Computed values

B3As2Sb (Imm2), [010] axis strained uniaxially by -1.5% / TM / volume 14.7 Å3/atom
VWMo2Si8 (Pmmm) / PET-OMat-S (machine-learned potential) / frequency of the lowest Γ-point optical mode (negative values denote imaginary frequencies) 151.6 1/cm
W3MoS4Te4 (P3m1) / rVV10 / frequency of the lowest Γ-point optical mode (negative values denote imaginary frequencies) 14.25 1/cm
GeZr2O6 (Cm) / r2SCAN (remark: doubtful) / hole effective mass (harmonic mean over directions) 2.610 m0
AgPt5 (Cmmm) / PBEsol / DOS within ~0.2 eV of E_F 1.134 states/eV per atom / shear modulus (VRH average) 76.07 GPa / E_VRH 207.6 GPa / polycrystalline Poisson's ratio ν (Hill average) 0.365 / speed of sound (longitudinal, polycrystalline) 4.254 km/s / transverse elastic wave velocity in the polycrystal 1.964 km/s
NiRh2AlC (P4/mmm) / SCAN+rVV10 / E_form -0.28 eV atom⁻¹
ZnTiSc2N (P4/mmm) / PET-OMat-S (machine-learned potential) / frequency of the lowest Γ-point optical mode (negative values denote imaginary frequencies) 126.6 1/cm
IrTaSi (F-43m), ε_biax = -2.25% in the (001) plane / DD-r2SCANH / calculated electronic band gap 1.12 eV